Q: What does HSEsol give for Zn15Sn16CSb32 (P-4)?
A: The energy of formation is -0.02 eV per atom.

Task: estimate the r2SCAN result for the monoclinic intermetallic Nd5Ir2 (100) surface (C2/c, No. 15).
Answer: work function 2.63 eV

Task: estimate the r2SCAN+rVV10 result for orthorhombic barium gallium fluoride BaGaF5 (P2_12_12_1, No. 19).
Answer: bulk modulus 57 GPa

Q: What does r2SCAN+rVV10 give for the (001) surface of Cu7Au (P4/mmm)?
A: The surface energy is 1.78 J/m².

Task: estimate the r2SCAN result for the rhombohedral Y6Se3S2 (0001) surface (R-3m, No. 166).
Answer: work function 3.87 eV

Task: estimate the r2SCAN result for tausonite (SrTiO3).
Answer: depth of the self-trapped hole's level 0.90 eV and hole self-trapping energy 0.154 eV

Q: What does band alignment (HSE06, as a correction to r2SCAN+rVV10) give for the orthorhombic CdVO3Cl (100) surface (Pnma, No. 62)?
A: The limiting barrier from InP by HSE06 is -1.31 eV, the barrier for holes from InP by HSE06 at the most stable face is 3.97 eV and the barrier for electrons from InP by HSE06 at the most stable face is -1.31 eV.

Q: What does LDA give for ScHf5N6 (C2/m)?
A: The density is 12.76 g/cm³, the energy above competing phases is 2 meV/atom and the states at Fermi level is 0.28 per eV per atom.

Q: What does r2SCAN give for KDyTe2 (R-3m)?
A: The bulk modulus is 31 GPa.

Task: estimate the r2SCAN result for chalcopyrite CuAlSe2 (I-42d).
Answer: binding energy of a hydrogen-like donor 27.7 meV, orbital radius of a hydrogen-like donor 29.3 Å and static permittivity that screens a point charge 8.9

Q: What does HSEsol give for tetragonal chromium beryllium tin antimonide CrBe7Sn8Sb16 (I-4, No. 82)?
A: The largest atomic moment is 3.72 μB and the magnetisation is 0.05 T.

Task: estimate the r2SCAN+U result for Ba7CaNb4V4O24 (Cm).
Answer: energy of formation -3.15 eV per atom

Q: What does RPBE give for the (110) surface of Ag3PTe4 (Pmn21) (remark: relaxed again to a volume 10% larger than its try's)?
A: The adsorption energy of H by RPBE is 0.52 eV.

Task: estimate the r2SCAN+U, scaled to measurement result for MgCdSe2 (I-42d).
Answer: energy of Mn²⁺'s emission from r2SCAN+U 2.28 eV

Q: What does r2SCAN+rVV10 give for Sc5Ge2Se2 (Cmce)?
A: The net moment is 0.26 μB per atom.

Task: estimate the G₀W₀@r2SCAN result for monoclinic scandium gallium oxide ScGaO3 (C2/m, No. 12).
Answer: calculated band gap by G0W0 6.05 eV

Task: estimate the r2SCAN result for monoclinic zinc tin niobium oxide ZnSn3Nb2O9 (Cm, No. 8).
Answer: volume 14.4 Å³ per atom

Q: What does HSE06 give for cubic aluminum antimonide AlSb (F-43m, No. 216)?
A: The energy of the cheapest swap of two unlike atoms is 2.60 eV.

Task: estimate the r2SCAN result for orthorhombic intermetallic LuCoAl (Amm2, No. 38).
Answer: energy of the cheapest swap of two unlike atoms -0.06 eV

Task: estimate the r2SCAN+rVV10 result for the (010) surface of InGa2N3 (Cmc21).
Answer: surface energy 1.90 J/m²

Task: estimate the r2SCAN result for cubic indium gallium arsenide InGa7As8 (F-43m, No. 216).
Answer: volume 23.4 Å³ per atom

Task: estimate the r2SCAN+rVV10 result for orthorhombic sodium gold antimonide Na2AuSb (Cmcm, No. 63).
Answer: density 6.03 g/cm³, energy above competing phases -45 meV/atom and cohesive energy 2.73 eV/atom

Task: estimate the HSEsol result for trigonal strontium bismuth oxide SrBi2O6 (P-31m, No. 162).
Answer: net moment 0.00 μB per atom

Q: What does vdW-DF3-opt2 give for trigonal hafnium telluride HfTe2 (P-3m1, No. 164)?
A: The net moment is 0.00 μB per atom.

Task: estimate the r2SCAN+rVV10 result for monoclinic GeCl2F2 (C2/c, No. 15).
Answer: density 2.74 g/cm³, energy above competing phases 22 meV/atom and cohesive energy 3.54 eV/atom

Q: What does r2SCAN give for orthorhombic CaYHfCu4Ge4 (Imm2, No. 44)?
A: The density is 7.62 g/cm³, the energy above competing phases is 14 meV/atom, the cohesive energy is 4.51 eV/atom and the states at Fermi level is 0.14 per eV per atom.

Q: What does r2SCAN+rVV10 give for the (021) surface of Zr3PbC (Cmcm)?
A: The surface energy is 1.94 J/m².

Q: What does r2SCAN give for orthorhombic holmium copper silicide Ho3CuSi2 (Pnma, No. 62)?
A: The energy of the cheapest swap of two unlike atoms is 1.03 eV.

Task: estimate the r2SCAN result for the orthorhombic scandium germanide ScGe (210) surface (Pnma, No. 62).
Answer: surface energy 1.05 J/m²

Task: estimate the HSE06 result for monoclinic Cu2CdSnTe3S (Cm, No. 8).
Answer: complexity factor of the holes in HSE06 0.9, hole mass in HSE06, in the lightest direction 0.26 mₑ, hole mass in HSE06, in the heaviest direction 1.29 mₑ, least vertical distance from the holes' band to the next, near its edge, in HSE06 0.05 eV, assured complexity factor of the holes in HSE06 0.9 and assured density-of-states mass of the holes in HSE06 0.46 mₑ

Q: What does r2SCAN give for monoclinic intermetallic Hg7Cd5 (C2/m, No. 12)?
A: The volume is 24.3 Å³ per atom.

Task: estimate the r2SCAN result for tetragonal intermetallic MgHf2 (I4/mmm, No. 139).
Answer: volume 22.7 Å³ per atom